Computed values

According to r²SCAN, Ni9Lu2Nd (R-3m) has a shear modulus μ of 64 GPa and a Young's modulus of elasticity of 169 GPa.
According to r²SCAN, Mn6ScSi6 (P6/mmm) has a shear modulus μ of 127 GPa and a Young's modulus of elasticity of 303 GPa.